ZnHg4STe4 in Imm2 by PET-OMAD-S (machine-learned potential) (remark: without LO-TO splitting) -> highest optical phonon frequency at Γ 226 cm^-1
F in R-3m by r²SCAN+D4 -> computed energy band gap 3.75 eV